Simulation summary

B$_4$N$_3$P (Amm2, no. 38) by r²SCAN => E$_{form}$ -0.63 eV per atom
ordered VS$_{0.8}$Se$_{1.2}$ (P3m1, no. 156) by MS0 (remark: doubtful: it includes the strain energy of another functional's geometry) => E$_{form}$ -0.74 eV per atom
ordered CaIn$_{0.8}$Al$_{0.2}$ (P4/mmm, no. 123) by r²SCAN => E$_{form}$ -0.50 eV per atom
Zn$_5$Cd$_2$S$_5$Se$_2$ (R3m, no. 160) by PET-OMat-S (machine-learned potential) => E$_{form}$ -0.72 eV per atom
Y$_3$GeN (Pm$\bar{3}$m, no. 221) by PET-OMat-S (machine-learned potential) => E$_{form}$ -1.04 eV per atom
GaCuZr (P6$_3$/mmc, no. 194) by optB88-vdW => E$_{form}$ -0.43 eV per atom
Zn$_3$Cu$_2$AgHf$_3$ (P$\bar{6}$2m, no. 189) by PBEsol => E$_{form}$ -0.19 eV per atom
BaAu2AlSn (P4/nmm) by TM => E$_{form}$ -0.56 eV per atom
PtHf$_3$S$_4$Te$_4$ (P2/m, no. 10) by rev-vdW-DF2 => E$_{form}$ -0.91 eV per atom
VNb$_2$S$_2$Se$_4$ (P3m1, no. 156) by rev-vdW-DF2 => E$_{form}$ -0.88 eV per atom
Rh2CoPtAl4 (R-3m) by HSE06 (remark: doubtful) => E$_{form}$ -1.13 eV per atom
antiperovskite SnCr$_3$N by SevenNet-l3i5 (machine-learned potential) => E$_{form}$ -0.18 eV per atom
CuNaSe (P6$_3$/mmc, no. 194) by r²SCAN => E$_{form}$ -0.75 eV per atom
ScCs$_2$I$_5$ (P4/mmm, no. 123) by PBEsol => E$_{form}$ -1.61 eV per atom
Ir$_6$HfGe$_6$ (P6/mmm, no. 191) by PET-OMat-S (machine-learned potential) => E$_{form}$ -0.19 eV per atom
SnMoS4 (Cm) by r2SCAN+rVV10 => E$_{form}$ -0.57 eV per atom